Cu3Au-type Ir$_3$Nb, Sc$_{Nb}$ center, 1 out of 8 by r²SCAN → substitutional energy -0.5 eV
U$_3$Sb$_4$ in #220 by MS0 (remark: doubtful: the moment doesn't fit the electron count, so bands are partly filled on this k-mesh) → largest local magnetic moment (spin contribution) 2.079 μ_B [lab value: ordered moment 1.72 μB (Th3P4 type, for U, U1-4 sites, net moment along [001])]
Al$_5$GaAs$_5$Sb in #156, Al$_{Ga}^{×}$ center, 48-atom supercell, referenced to the pure elements by r2SCAN+D3(BJ) → ΔE$_f$ -0.3 eV
Ba$_2$H$_2$Br$_3$Cl in #6 by HSE06 → computed energy band gap 5.8 eV
Ti2In5 in P4/mbm, Zr substituting for Ti, 1 in 8 by BLYP (remark: doubtful: it includes the strain energy of another functional's geometry) → substitutional energy -0.4 eV
ZnK2Si2O6 in C2221, N substituting for O (site 1 of 4), 1 of 24 replaced by HSE06 (remark: doubtful) → computed widest band gap in the vicinity of the Fermi level 2.919 eV
Pd$_3$Zr in #221, v$_{Zr}^{×}$ center, supercell size: 32 atoms by r²SCAN → average nearest-neighbor outward relaxation at the defect site -0.004 Å, largest host-atom relaxation distance 0.004 Å
AgSeO3, neutral Se monovacancy in a sheet, 20 atoms per supercell by HISS → density of states N(E) averaged over approximately E$_F$ ± 0.4 eV 0.022 states/eV per atom
AuLaO$_3$ in #11, Cu$_{i}^{×}$ center, 30-atom supercell, referenced to the pure elements by HSE06 → ΔE$_f$ 2.0 eV
PrLi$_3$Sb$_2$ in #164 by HSE06 → magnetization M 0.3 μB/atom
Sn$_3$RhIr$_2$Mg$_3$ in #189, Mg$_{Sn}^{×}$ center, supercell size: 27 atoms by PBEsol → density of states N(E) averaged over approximately E$_F$ ± 0.4 eV 0.442 states/eV per atom
Nb2Fe in I4/mcm, (100) surface, 12.0 Å film by r²SCAN → mean NN distance 2.496 Å, film thickness measured between the outermost atomic centers 10.64 Å, shortest interatomic contact 2.366 Å
VMnMgP$_2$O$_8$F$_2$ in #2, Va$_{P}^{×}$ center, supercell size: 30 atoms by SOGGA → total spin moment per cell 6.999 μ_B, largest local magnetic moment (spin contribution) 3.250 μ_B
Al$_5$In in #123, Ge$_{Al}$ center (site 1 of 3), 1 out of 20 by r²SCAN (remark: doubtful: the k-mesh, or the interpolation on it, may be too coarse) → a 2.925 Å, lattice constant c 12.42 Å, average bond length at the dopant site (12 nearest neighbors) 2.850 Å
CV2 in P-3m1, Re substituting for V, 1 in 18 by r2SCAN+SOC → density of states N(E) averaged over approximately E$_F$ ± 0.4 eV 0.511 states/eV per atom
K3HWOS4 in Pmn21, point defect I_S (site 2 of 3), 1 of 16 replaced by HSE06 → computed widest band gap in the vicinity of the Fermi level 1.928 eV, computed energy gap between occupied and unoccupied states 1.512 eV, total spin moment per cell 1 μ_B